First-principles data

the hydroxylated bixbyite Y₂O₃(111) surface bearing 3.1 bridging OH/nm², after 0.5 OH/nm² were substituted by Br (cell area 1.94 nm²) was studied in r2SCAN+rVV10 (remark: from a provisional projection), where its mean ICOHP per Br–Y bond, added Br with 3 Y neighbours equals -1.83 eV and its mean BO(Br–Y) by ICOBI, added Br bonded to 3 Y equals 0.29.